First-principles data

β-Ga2O3 in C2/m, Zr on Ga's site next to interstitial O, charge +1, on the Ga site with 6 O at 1.94 to 2.07 Å and the O site with 3 Ga at 1.84 to 1.94 Å
functional: r²SCAN
Bader charge of O (one atom 1.1 Å from the defect's centre): -0.66 e
Bader charge of O (one atom 1.5 Å from the defect's centre): -0.79 e
Bader charge of O (mean over 2 atoms 2.2 Å from the defect's centre): -1.31 e
Bader charge of O (one atom 2.6 Å from the defect's centre): -1.33 e
Bader charge of Ga (one atom 2.6 Å from the defect's centre): 1.96 e
Bader charge of O (one atom 2.7 Å from the defect's centre): -1.31 e

hydroxylated hexagonal La2O3(0001), with 10.0 OH per nm², surface O atom (bonded to H and 2 La, and to Zr of the adsorbate; level with the adsorbate-free surface's top heavy atom) beside the adsorbed product of the step O-Zr(NMe2)3* + H2O → O-Zr(NMe2)2(OH)* + HNMe2 (earlier: Zr(NMe2)4 binds at O-H and loses NMe2 as HNMe2), coverage 0.83 per nm²
functional: r2SCAN on r2SCAN+rVV10 geometries
remark: one of several forms of this termination; the surface is metastable, as it has a lower form; the product may have lower forms
Bader charge of O (ground state): -1.33 e

bare GaAs(110), O atom (bonded to C) of intact adsorbed CO, coverage 0.74 per nm²
functional: r2SCAN on r2SCAN+rVV10 geometries
Bader charge of O (ground state): -1.10 e

SiO2 (amorphous, Si-CH3 coverage 4.1 nm⁻²), surface O atom (bonded to Si, and to N of the adsorbate; 1.6 Å below the adsorbate-free surface's top heavy atom) beside adsorbed atomic N, areal coverage of 0.69 per square nanometer
functional: r2SCAN on r2SCAN+rVV10 geometries
remark: one small patch, and a learned potential made the glass; at best metastable, as a reacted form is lower; a bond of the surface opens
Bader charge of O (ground state): -0.97 e
Bader charge of O (with the core hole, counting its charge): -0.58 e
local spin moment of O (ground state): 0.14 μB
local spin moment of O (with the core hole): 0.04 μB